- Hf2GeSn (space group P3m1), on the lattice of Pb2GeSn: revTPSS average DOS within approximately ±0.2 eV of the Fermi level 1.536 states/eV per atom, mean Fermi speed 2.431 10⁵ m/s
- hexagonal close-packed Pt: WC average DOS within approximately ±0.2 eV of the Fermi level 1.721 states/eV per atom, mean Fermi speed 3.563 10⁵ m/s
- Nb2RuFe (space group P4/mmm): DFT-r2SCAN average DOS within approximately ±0.2 eV of the Fermi level 0.680 states/eV per atom, mean Fermi speed 3.558 10⁵ m/s, spin polarization near E_F 28.73 %, maximum spin magnetic moment on a single atom 2.020 Bohr magnetons
- CSi3 (space group P3m1), +1.8% shear strain between [0001] and [1-100]: GFN1-xTB (tight binding) average DOS within approximately ±0.2 eV of the Fermi level 0.047 states/eV per atom, strain energy 0.847 meV per atom, τ_shear 0.922 GPa